Formula	Space group	Functional	Result	measured
covellite CuS	P63/mmc	revPBE	unit cell dimension a 3.840 angstrom; lattice parameter c 16.665 angstrom	a = 3.8, c = 16.43 Å
SrHI3O9	P21/c, no. 14	HSE06	unit cell dimension a 7.115 angstrom; unit-cell edge length b 16.361 angstrom; lattice parameter c 7.429 angstrom; lattice angle β 92.68 °	-
D03 trimanganese silicide	-	RPBE	unit cell dimension a 5.691 angstrom	a = 5.726 Å (DO3, powder, X-ray diffraction)
Na2CdGe2Se6	Cc, no. 9	rVV10	unit cell dimension a 7.594 angstrom; unit-cell edge length b 13.405 angstrom; lattice parameter c 12.323 angstrom; lattice angle β 98.19 °	-